Simulation summary

LC-ωPBE-D3(BJ)/SMD//B3LYP-D4 run on the aqueous cleavage of the Si-Ge bond of SiH2(GeH3)-GeH3 (a cluster model of SiGe) by NH3, 3 further explicit waters, etchant at 1 mol/L, direct path with no adduct (remark: this method missed its lab check) finished: G_rel of the reactant complex (RC) at 25 °C, with the infinitely separated reactants set to zero = 26.0 kJ/mol, ΔG of the intermediate vs. separated reactants (bond broken, new group bound to the center, 25 °C) = 127.7 kJ/mol, Gibbs energy ΔG of transition state 2 (transfer of hydrogen) relative to the infinitely separated reactants at 25 °C = 133.8 kJ/mol, free energy of the product complex with respect to the isolated reactants at 25 °C = -5.7 kJ/mol
ωB97M-V/SMD//B3LYP-D4 run on the aqueous cleavage of the Si-N bond of Si(NHSiH3)2F-NHSiH3 (a cluster model of silicon nitride) by H2PO4⁻, 3 further explicit waters, etchant at 1 mol/L, associative path (remark: this method missed its lab check) finished: G_rel of the reactant complex (RC) at 25 °C, with the infinitely separated reactants set to zero = 19.1 kJ/mol, relative Gibbs energy of TS1 (Si-O formation, 25 °C, separated reactants taken as zero) = 36.6 kJ/mol, Gibbs free energy at 25 °C of adduct intermediate Int1 referenced to the infinitely separated reactants = 17.7 kJ/mol, Gibbs energy ΔG of transition state 2 (transfer of hydrogen) relative to the infinitely separated reactants at 25 °C = 33.4 kJ/mol, ΔG of the second intermediate vs. separated reactants (adduct, 25 °C) = -0.2 kJ/mol, TS3 free energy vs. free reactants (Si-N bond rupture, 25 °C) = 0.6 kJ/mol
r²SCAN-D4/SMD//B3LYP-D4 run on aqueous reaction Si(OH)3-NH2 + F⁻ (Si–N cleavage, SiN_x cluster model), no further explicit waters, etchant at 1 mol/L, associative path (remark: this method missed its lab check; with so few waters the separated reactants lie too high, so the etchant seems too reactive) finished: G_rel of the reactant complex (RC) at 25 °C, with the infinitely separated reactants set to zero = -41.8 kJ/mol, relative Gibbs energy of TS1 (Si-F formation, 25 °C, separated reactants taken as zero) = 12.6 kJ/mol, Gibbs free energy change for forming the intermediate adduct from the separated reactants at 25 °C = -30.6 kJ/mol, free energy of the product complex with respect to the isolated reactants at 25 °C = -83.4 kJ/mol
r²SCAN-D4/SMD//B3LYP-D4 run on the aqueous cleavage of the Si-O bond of SiF2-O in the ring SiF2O(SiH2O)3 (a cluster model of SiO2) by F⁻, 3 further explicit waters, etchant at 1 mol/L, associative path (remark: this method missed its lab check) finished: G_rel of the reactant complex (RC) at 25 °C, with the infinitely separated reactants set to zero = 14.2 kJ/mol, Gibbs free energy at 25 °C of adduct intermediate Int1 referenced to the infinitely separated reactants = -17.4 kJ/mol, Gibbs free energy of TS2 (Si–O bond formation) relative to the separated reactants at 25 °C = 1.6 kJ/mol, ΔG of the second intermediate vs. separated reactants (adduct, 25 °C) = -8.2 kJ/mol, relative free energy of TS3 (3 H transfers, 25 °C, isolated reactants = 0) = 20.1 kJ/mol, free energy of adduct intermediate IM3 with respect to the isolated reactants at 25 °C = 14.9 kJ/mol
r²SCAN-D4/SMD//B3LYP-D4 run on breaking of the In-P bond in a cluster model of InP, InCl2(H2O)-PH2, on reaction with HBr in the aqueous phase, extra explicit H2O: 3, etchant: 1 mol/L, preassociated, pathway: metal binds incoming ligand first (remark: this method missed its lab check; includes the metal's uptake of water; the metal may hold too few waters) finished: G_rel of the reactant complex (RC) at 25 °C, with the infinitely separated reactants set to zero = 12.9 kJ/mol, relative Gibbs energy of TS1 (In-Br formation, 25 °C, separated reactants taken as zero) = 24.5 kJ/mol, Gibbs free energy of the first intermediate (bond intact, new non-water ligand on the metal) relative to the separated reactants at 25 °C = -13.0 kJ/mol, Gibbs energy ΔG of transition state 2 (transfer of hydrogen) relative to the infinitely separated reactants at 25 °C = 23.9 kJ/mol, Gibbs free energy of the second intermediate (bond intact, new non-water ligand on the metal) relative to the separated reactants at 25 °C = -21.1 kJ/mol, TS3 free energy vs. free reactants (In-P bond rupture, 25 °C) = -9.8 kJ/mol
ωB97M-V/C-PCM//B3LYP-D4 run on aqueous oxidation of the Si-Si bond of SiH2(OH)-SiH2PH2 (a cluster model of phosphorus-doped silicon) by peracetic acid, stepwise oxidative pathway, 1 M etchant, 3 added explicit waters (remark: this method missed its lab check) finished: G_rel of the reactant complex (RC) at 25 °C, with the infinitely separated reactants set to zero = 20.3 kJ/mol, Gibbs free energy change for forming the intermediate adduct from the separated reactants at 25 °C = 82.0 kJ/mol, Gibbs free energy of TS2 (Si–O bond formation, Si–Si and O–O bond cleavage) relative to the separated reactants at 25 °C = 92.0 kJ/mol, free energy of the product complex with respect to the isolated reactants at 25 °C = -523.6 kJ/mol
r²SCAN-D4/SMD//B3LYP-D4 run on the aqueous cleavage of the Si-N bond of Si(OH)3-N(SiH3)2 (a cluster model of silicon nitride) by OH⁻, 3 further explicit waters, etchant at 1 mol/L, associative path (remark: this method missed its lab check) finished: G_rel of the reactant complex (RC) at 25 °C, with the infinitely separated reactants set to zero = -24.9 kJ/mol, ΔG‡(TS1) vs. separated reactants (Si–O formation + H transfer, 25 °C) = 41.6 kJ/mol, Gibbs free energy change for forming the intermediate adduct from the separated reactants at 25 °C = 14.8 kJ/mol, relative Gibbs energy of TS2 (Si-N cleavage and H transfer, 25 °C, separated reactants = 0) = 46.2 kJ/mol, free energy of the product complex with respect to the isolated reactants at 25 °C = -42.3 kJ/mol
PBE0-D3(BJ)/SMD//B3LYP-D4 run on reaction in which the F⁻ anion splits the Si–O bond of Si(OH)3–OTi(OH)3 (a cluster model of titanium silicate) in water, 3 additional explicit water molecules, 1 M etchant, associative mechanism (remark: this method missed its lab check; includes the metal's uptake of water; the metal may hold too few waters; forms with a further bridge, which can be much lower, were left out) finished: G_rel of the reactant complex (RC) at 25 °C, with the infinitely separated reactants set to zero = -11.3 kJ/mol, relative Gibbs energy of TS1 (Si-F formation, 25 °C, separated reactants taken as zero) = 33.9 kJ/mol, Gibbs free energy change for forming the intermediate adduct from the separated reactants at 25 °C = 9.1 kJ/mol, Gibbs energy at 25 °C of the second transition state, where the silicon–oxygen bond breaks, referenced to infinitely separated reactants = 42.9 kJ/mol, free energy of the product complex with respect to the isolated reactants at 25 °C = 4.9 kJ/mol
r²SCAN-D4/SMD//B3LYP-D4 run on the aqueous cleavage of the Si-O bond of Si(OH)3-OB(OH)2 (a cluster model of borosilicate glass) by F⁻, 3 further explicit waters, etchant at 1 mol/L, associative path (remark: this method missed its lab check) finished: G_rel of the reactant complex (RC) at 25 °C, with the infinitely separated reactants set to zero = -2.4 kJ/mol, relative Gibbs energy of TS1 (Si-F formation, 25 °C, separated reactants taken as zero) = 28.1 kJ/mol, Gibbs free energy change for forming the intermediate adduct from the separated reactants at 25 °C = 5.9 kJ/mol, Gibbs energy at 25 °C of the second transition state, where the silicon–oxygen bond breaks, referenced to infinitely separated reactants = 36.5 kJ/mol, free energy of the product complex with respect to the isolated reactants at 25 °C = 2.9 kJ/mol
ωB97M-V/C-PCM//B3LYP-D4 run on the aqueous cleavage of the Si-H bond of SiH(SiH3)2-H (a cluster model of silicon) by two HF, 3 further explicit waters, etchant at 1 mol/L, its parts already together, associative path (remark: this method missed its lab check) finished: G_rel of the reactant complex (RC) at 25 °C, with the infinitely separated reactants set to zero = 39.0 kJ/mol, ΔG_TS1 vs. isolated reactants (Si–F bond making plus 4 H transfers, T = 25 °C) = 106.7 kJ/mol, Gibbs free energy change for forming the intermediate adduct from the separated reactants at 25 °C = 105.9 kJ/mol, free energy of the product complex with respect to the isolated reactants at 25 °C = -27.5 kJ/mol
LC-ωPBE-D3(BJ)/SMD//B3LYP-D4 run on the aqueous cleavage of the Si-O bond of Si(OH)F2-OH by acid hydrolysis with H3O⁺, 3 further explicit waters, etchant at 1 mol/L, associative path (remark: this method missed its lab check; probably too high, as the hydronium must stay beside the bond) finished: G_rel of the reactant complex (RC) at 25 °C, with the infinitely separated reactants set to zero = 30.1 kJ/mol, relative Gibbs energy of TS1 (Si-O formation, 25 °C, separated reactants taken as zero) = 64.6 kJ/mol, Gibbs free energy at 25 °C of adduct intermediate Int1 referenced to the infinitely separated reactants = 51.1 kJ/mol, ΔG of the second intermediate vs. separated reactants (adduct, 25 °C) = 54.8 kJ/mol, free energy of adduct intermediate IM3 with respect to the isolated reactants at 25 °C = 52.2 kJ/mol, G_rel of the 4th TS (Si–O bond-breaking step, 25 °C, separated reactants as reference) = 65.2 kJ/mol
ωB97M-V/SMD//B3LYP-D4 run on aqueous oxidation of the Ge-Ge bond of GeH2(GeH3)-GeH3 (a cluster model of germanium) by peracetic acid with HF, one-step oxidation by 1 molar preassociated etchant with 3 added explicit waters (remark: this method missed its lab check) finished: G_rel of the reactant complex (RC) at 25 °C, with the infinitely separated reactants set to zero = 27.3 kJ/mol, free energy of the product complex with respect to the isolated reactants at 25 °C = -346.4 kJ/mol
r²SCAN-D4/SMD//B3LYP-D4 run on Si-N bond scission by aqueous H3PO4 in Si(OH)3-NHSiH3 (a model cluster for Si3N4), 3 additional explicit water molecules, 1 M etchant, associative mechanism (remark: this method missed its lab check) finished: G_rel of the reactant complex (RC) at 25 °C, with the infinitely separated reactants set to zero = 16.0 kJ/mol, relative Gibbs energy of TS1 (Si-O formation, 25 °C, separated reactants taken as zero) = 34.1 kJ/mol, Gibbs free energy change for forming the intermediate adduct from the separated reactants at 25 °C = -2.5 kJ/mol, Gibbs energy at 25 °C of the second transition state, where the silicon–nitrogen bond breaks, referenced to infinitely separated reactants = 12.7 kJ/mol, free energy of the product complex with respect to the isolated reactants at 25 °C = -45.9 kJ/mol
DLPNO-CCSD(T)/CBS//B3LYP-D4 plus ωB97M-V/SMD solvation run on the aqueous oxidation of the Si-H bond of Si(SiH3)(OH)2-H (a cluster model of silicon) by H2O2, 3 further explicit waters, etchant at 1 mol/L, multistep oxidation (remark: this method missed its lab check) finished: G_rel of the reactant complex (RC) at 25 °C, with the infinitely separated reactants set to zero = 25.0 kJ/mol, Gibbs free energy change for forming the intermediate adduct from the separated reactants at 25 °C = 86.4 kJ/mol, relative Gibbs energy of TS2 at 25 °C (forming H-O, breaking Si-H and O-O, transferring H, separated reactants = 0) = 121.4 kJ/mol, free energy of the product complex with respect to the isolated reactants at 25 °C = -442.0 kJ/mol
r²SCAN-D4/SMD//B3LYP-D4 run on hydrolysis of the Si–C bond of Si(CH3)2(OH)-CH3 (a low-k organosilicate cluster model) in aqueous solution, 3 further explicit waters, in pure water, dissociative path (remark: this method missed its lab check) finished: G_rel of the reactant complex (RC) at 25 °C, with the infinitely separated reactants set to zero = 12.5 kJ/mol, Gibbs energy of the first transition state relative to the separated reactants (Si-C breaks and 3 H transfers, 25 °C) = 178.4 kJ/mol, Gibbs free energy of the intermediate (bond cleaved, nothing in its place) relative to the separated reactants at 25 °C = 108.0 kJ/mol, free energy of the product complex with respect to the isolated reactants at 25 °C = -89.2 kJ/mol
r²SCAN-D4/SMD//B3LYP-D4 run on neutral Si–N hydrolysis of Si(OH)3-NH2 (Si3N4 cluster model) in water, associative route in pure H₂O, 6 explicit waters in addition to the reactants (remark: this method missed its lab check) finished: G_rel of the reactant complex (RC) at 25 °C, with the infinitely separated reactants set to zero = -5.1 kJ/mol, relative Gibbs energy of TS1 (Si-O formation, 25 °C, separated reactants taken as zero) = 24.6 kJ/mol, Gibbs free energy at 25 °C of adduct intermediate Int1 referenced to the infinitely separated reactants = 19.0 kJ/mol, ΔG of the second intermediate vs. separated reactants (adduct, 25 °C) = 26.9 kJ/mol, free energy of adduct intermediate IM3 with respect to the isolated reactants at 25 °C = -20.4 kJ/mol, G_rel of the 4th TS (Si–N bond-breaking step, 25 °C, separated reactants as reference) = -5.3 kJ/mol
LC-ωPBE-D3(BJ)/SMD//B3LYP-D4 run on the aqueous oxidation of the Si-Si bond of SiH(SiH3)2-SiH3 (a cluster model of silicon) by H2O2 with HF, 3 further explicit waters, etchant at 1 mol/L, its parts already together, multistep oxidation (remark: this method missed its lab check) finished: G_rel of the reactant complex (RC) at 25 °C, with the infinitely separated reactants set to zero = 29.5 kJ/mol, ΔG_TS1 vs. isolated reactants (Si–O bond making plus 4 H transfers, T = 25 °C) = 107.7 kJ/mol, Gibbs energy change on forming the intermediate (bond not yet broken) from the isolated reactants at 25 °C = 104.7 kJ/mol, Gibbs free energy change from the free reactants to the second transition state (Si–O bond forms as the Si–Si and O–O bonds break, with 2 hydrogen transfers) at 25 °C = 141.6 kJ/mol, free energy of the product complex with respect to the isolated reactants at 25 °C = -448.6 kJ/mol
PBE0-D3(BJ)/SMD//B3LYP-D4 run on the aqueous cleavage of the Ge-O bond of GeF3-OSiH3 (a cluster model of SiGe's oxide) by water, 3 further explicit waters, in pure water, associative path (remark: this method missed its lab check) finished: G_rel of the reactant complex (RC) at 25 °C, with the infinitely separated reactants set to zero = 24.2 kJ/mol, Gibbs free energy at 25 °C of adduct intermediate Int1 referenced to the infinitely separated reactants = -31.3 kJ/mol, Gibbs free energy of TS2 (Ge–O bond formation) relative to the separated reactants at 25 °C = -16.8 kJ/mol, ΔG of the second intermediate vs. separated reactants (adduct, 25 °C) = -42.8 kJ/mol, relative free energy of TS3 (2 H transfers, 25 °C, isolated reactants = 0) = -18.2 kJ/mol, free energy of adduct intermediate IM3 with respect to the isolated reactants at 25 °C = -24.0 kJ/mol
DLPNO-CCSD(T)/CBS//B3LYP-D4 plus ωB97M-V/SMD solvation run on aqueous cleavage of the Si-N bond of Si(OH)2-NH in the ring Si(OH)2NH(SiH2NH) (a cluster model of silicon nitride) by F⁻, 3 additional explicit water molecules, 1 M etchant, associative mechanism (remark: this method missed its lab check) finished: G_rel of the reactant complex (RC) at 25 °C, with the infinitely separated reactants set to zero = 25.8 kJ/mol, relative Gibbs energy of TS1 (Si-F formation, 25 °C, separated reactants taken as zero) = 38.8 kJ/mol, Gibbs free energy change for forming the intermediate adduct from the separated reactants at 25 °C = 15.2 kJ/mol, G_rel of the second TS (Si–N bond rupture with 2 H transfers, 25 °C, isolated reactants = 0) = 19.8 kJ/mol, free energy of the product complex with respect to the isolated reactants at 25 °C = -69.0 kJ/mol
LC-ωPBE-D3(BJ)/SMD//B3LYP-D4 run on Ge–Si bond-breaking step for Ge(OSiH3)3-SiH3 + HF2⁻ in aqueous solution (cluster model of the SiGe underlying the native oxide), 3 additional explicit water molecules, 1 M etchant, associative mechanism (remark: this method missed its lab check) finished: G_rel of the reactant complex (RC) at 25 °C, with the infinitely separated reactants set to zero = 28.7 kJ/mol, ΔG_TS1 vs. isolated reactants (Ge–F bond making plus 2 H transfers, T = 25 °C) = 40.7 kJ/mol, Gibbs free energy at 25 °C of adduct intermediate Int1 referenced to the infinitely separated reactants = 29.5 kJ/mol, ΔG_TS2 (Ge-F bond forming + H transfer, T = 25 °C, relative to the free reactants) = 82.7 kJ/mol, ΔG of the second intermediate vs. separated reactants (adduct, 25 °C) = 76.9 kJ/mol, G(TS3, Ge-Si breaking + H transfer) − G(separated reactants) at 25 °C = 185.2 kJ/mol
ωB97M-V/C-PCM//B3LYP-D4 run on the aqueous cleavage of the Ge-O bond of Ge(GeH3)3-OH (a cluster model of germanium) by HCl, 3 further explicit waters, etchant at 1 mol/L, its parts already together, direct path with no adduct (remark: this method missed its lab check) finished: G_rel of the reactant complex (RC) at 25 °C, with the infinitely separated reactants set to zero = 14.1 kJ/mol, free-energy barrier from the separated reactants at 25 °C for forming Ge–Cl and breaking Ge–O with 2 H transfers = 29.5 kJ/mol, free energy of the product complex with respect to the isolated reactants at 25 °C = -18.1 kJ/mol
PBE0-D3(BJ)/SMD//B3LYP-D4 run on breaking of the Ta-O bond in a cluster model of Ta2O5, TaO(OH)2-OTaO(OH)2, on reaction with HBr in the aqueous phase, extra explicit H2O: 3, etchant: 1 mol/L, preassociated, pathway: metal binds incoming ligand first (remark: this method missed its lab check; includes the metal's uptake of water; the metal may hold too few waters; forms with a further bridge, which can be much lower, were left out) finished: G_rel of the reactant complex (RC) at 25 °C, with the infinitely separated reactants set to zero = -68.7 kJ/mol, relative Gibbs energy of TS1 (Ta-Br formation, 25 °C, separated reactants taken as zero) = -19.8 kJ/mol, ΔG of the intermediate vs. separated reactants (bond intact, new ligand other than H2O on the metal, 25 °C) = -47.6 kJ/mol, Gibbs energy at 25 °C of the second transition state, where the tantalum–oxygen bond breaks, referenced to infinitely separated reactants = -15.7 kJ/mol, free energy of the product complex with respect to the isolated reactants at 25 °C = -34.7 kJ/mol
LC-ωPBE-D3(BJ)/SMD//B3LYP-D4 run on oxidative attack of H2O2 on the Ge–Si bond of the Ge(SiH3)2F–SiH3 cluster model of SiGe in water, stepwise oxidative pathway, 1 M etchant, 3 added explicit waters (remark: this method missed its lab check) finished: G_rel of the reactant complex (RC) at 25 °C, with the infinitely separated reactants set to zero = 25.3 kJ/mol, ΔG_TS1 vs. isolated reactants (Si–O bond making plus 2 H transfers, T = 25 °C) = 91.0 kJ/mol, Gibbs energy change on forming the intermediate (bond not yet broken) from the isolated reactants at 25 °C = 91.3 kJ/mol, Gibbs energy of the second transition state relative to the separated reactants (Ge-O forms, Ge-Si breaks, O-O breaks and 2 H transfers, 25 °C) = 122.5 kJ/mol, free energy of the product complex with respect to the isolated reactants at 25 °C = -414.2 kJ/mol
r²SCAN-D4/SMD//B3LYP-D4 run on aqueous-phase silicon–oxygen bond scission by HF with H3O⁺ participation in silicon oxynitride modeled as the SiF3-OSi(NH2)3 cluster, extra explicit H2O: 3, etchant: 1 mol/L, preassociated, mechanism: associative (remark: this method missed its lab check) finished: G_rel of the reactant complex (RC) at 25 °C, with the infinitely separated reactants set to zero = -20.1 kJ/mol, ΔG‡(TS1) vs. separated reactants (Si–F formation + H transfer, 25 °C) = -17.9 kJ/mol, Gibbs free energy at 25 °C of adduct intermediate Int1 referenced to the infinitely separated reactants = -63.7 kJ/mol, Gibbs free energy of TS2 (Si–O bond formation) relative to the separated reactants at 25 °C = -39.1 kJ/mol, ΔG of the second intermediate vs. separated reactants (adduct, 25 °C) = -72.4 kJ/mol, free energy of adduct intermediate IM3 with respect to the isolated reactants at 25 °C = -47.0 kJ/mol
r²SCAN-D4/SMD//B3LYP-D4 run on F⁻ pathway for Si–O cleavage of the SiO_xN_y model cluster Si(NH2)(OH)2-OSiH3 in water, 3 additional explicit water molecules, 1 M etchant, associative mechanism (remark: this method missed its lab check) finished: G_rel of the reactant complex (RC) at 25 °C, with the infinitely separated reactants set to zero = 5.2 kJ/mol, relative Gibbs energy of TS1 (Si-F formation, 25 °C, separated reactants taken as zero) = 30.9 kJ/mol, Gibbs free energy change for forming the intermediate adduct from the separated reactants at 25 °C = 19.5 kJ/mol, Gibbs energy at 25 °C of the second transition state, where the silicon–oxygen bond breaks, referenced to infinitely separated reactants = 49.9 kJ/mol, free energy of the product complex with respect to the isolated reactants at 25 °C = -0.1 kJ/mol
r²SCAN-D4/SMD//B3LYP-D4 run on Si-H oxidation of Si(OH)2F-H by HO2⁻(aq), stepwise oxidative pathway, 1 M etchant, 3 added explicit waters (remark: this method missed its lab check) finished: G_rel of the reactant complex (RC) at 25 °C, with the infinitely separated reactants set to zero = -29.9 kJ/mol, relative Gibbs energy of TS1 (Si-O formation, 25 °C, separated reactants taken as zero) = 1.9 kJ/mol, Gibbs free energy change for forming the intermediate adduct from the separated reactants at 25 °C = -28.3 kJ/mol, TS2 free energy at 25 °C referenced to infinitely separated reactants (H-O bond making, Si-H and O-O bond breaking) = -5.0 kJ/mol, free energy of the product complex with respect to the isolated reactants at 25 °C = -467.7 kJ/mol
ωB97M-V/SMD//B3LYP-D4 run on acidic Ta–O hydrolysis (cluster: TaO(OH)2-OTaO(OH)2, model for: Ta2O5, etchant: aq. H3O⁺), 6 additional explicit water molecules, 1 M etchant, hydrolysis (remark: this method missed its lab check; includes the metal's uptake of water; the metal may hold too few waters; forms with a further bridge, which can be much lower, were left out) finished: G_rel of the reactant complex (RC) at 25 °C, with the infinitely separated reactants set to zero = -117.2 kJ/mol, activation free energy ΔG‡ for breaking the Ta-O bond at 25 °C (referenced to infinitely separated reactants) = -12.9 kJ/mol, free energy of the product complex with respect to the isolated reactants at 25 °C = -65.5 kJ/mol
PBE0-D3(BJ)/SMD//B3LYP-D4 run on reaction in which peracetic acid oxidizes the Si–Sn bond of the SiGeSn model cluster SiF3–SnH3 in water, stepwise oxidative pathway, 1 M etchant, 3 added explicit waters (remark: this method missed its lab check) finished: G_rel of the reactant complex (RC) at 25 °C, with the infinitely separated reactants set to zero = 31.4 kJ/mol, ΔG_TS1 vs. isolated reactants (Si–O bond making plus 2 H transfers, T = 25 °C) = 34.3 kJ/mol, Gibbs free energy change for forming the intermediate adduct from the separated reactants at 25 °C = 19.1 kJ/mol, Gibbs energy of the second transition state relative to the separated reactants (Sn-O forms, Si-Sn breaks, O-O breaks and 2 H transfers, 25 °C) = 27.1 kJ/mol, free energy of the product complex with respect to the isolated reactants at 25 °C = -450.6 kJ/mol
LC-ωPBE-D3(BJ)/SMD//B3LYP-D4 run on Si–Ge bond-breaking step for Si(OSiH3)(GeH3)2-GeH3 + OH⁻ in aqueous solution (cluster model of the SiGe underlying the native oxide), 3 additional explicit water molecules, 1 M etchant, associative mechanism (remark: this method missed its lab check) finished: G_rel of the reactant complex (RC) at 25 °C, with the infinitely separated reactants set to zero = 35.7 kJ/mol, Gibbs free energy at 25 °C of adduct intermediate Int1 referenced to the infinitely separated reactants = 18.0 kJ/mol, Gibbs energy at 25 °C of the second transition state, where the silicon–germanium bond breaks, referenced to infinitely separated reactants = 29.3 kJ/mol, Gibbs energy of the 2nd intermediate with respect to the infinitely separated reactants at 25 °C (bond ruptured, new group attached to the centre) = 9.3 kJ/mol, Gibbs energy ΔG of transition state 3 (hydrogen transfer step) with respect to infinitely separated reactants at 25 °C = 11.8 kJ/mol, free energy of the product complex with respect to the isolated reactants at 25 °C = -86.0 kJ/mol
PBE0-D3(BJ)/SMD//B3LYP-D4 run on Si–Cl bond cleavage in SiCl3-Cl by HF2⁻ in aqueous solution, 3 additional explicit water molecules, 1 M etchant, associative mechanism (remark: this method missed its lab check) finished: G_rel of the reactant complex (RC) at 25 °C, with the infinitely separated reactants set to zero = 36.8 kJ/mol, relative Gibbs energy of TS1 (Si-F formation, 25 °C, separated reactants taken as zero) = 51.9 kJ/mol, Gibbs free energy change for forming the intermediate adduct from the separated reactants at 25 °C = -17.8 kJ/mol, Gibbs energy at 25 °C of the second transition state, where the silicon–chlorine bond breaks, referenced to infinitely separated reactants = -5.3 kJ/mol, free energy of the product complex with respect to the isolated reactants at 25 °C = -72.8 kJ/mol
ωB97M-V/C-PCM//B3LYP-D4 run on acid attack by aqueous H3O⁺ on the silicon nitride model cluster Si(NHSiH3)F2-NHSiH3 with hydrolysis of its Si–N bond, 3 additional explicit water molecules, 1 M etchant, associative mechanism (remark: this method missed its lab check) finished: G_rel of the reactant complex (RC) at 25 °C, with the infinitely separated reactants set to zero = 41.7 kJ/mol, relative Gibbs energy of TS1 (Si-O formation, 25 °C, separated reactants taken as zero) = 53.4 kJ/mol, Gibbs free energy at 25 °C of adduct intermediate Int1 referenced to the infinitely separated reactants = 22.5 kJ/mol, ΔG of the second intermediate vs. separated reactants (adduct, 25 °C) = 32.0 kJ/mol, TS3 free energy vs. free reactants (Si-N bond rupture, 25 °C) = 36.0 kJ/mol, free energy of the product complex with respect to the isolated reactants at 25 °C = -47.6 kJ/mol
PBE0-D3(BJ)/SMD//B3LYP-D4 run on acidic Ga–Sb hydrolysis (cluster: Ga(OH)2(H2O)-SbH2, model for: GaSb, etchant: aq. H3O⁺), 3 additional explicit water molecules, 1 M etchant, hydrolysis (remark: this method missed its lab check; includes the metal's uptake of water; the metal may hold too few waters) finished: G_rel of the reactant complex (RC) at 25 °C, with the infinitely separated reactants set to zero = -19.6 kJ/mol, Gibbs energy of the first transition state relative to the separated reactants (3 H transfers, 25 °C) = 68.4 kJ/mol, free energy of the intermediate with respect to the isolated reactants at 25 °C (bond unbroken, no new group on the metal center except water) = 31.0 kJ/mol, Gibbs energy of the second transition state relative to the separated reactants (Ga-O forms and Ga-Sb breaks, 25 °C) = 49.3 kJ/mol, free energy of the product complex with respect to the isolated reactants at 25 °C = 15.0 kJ/mol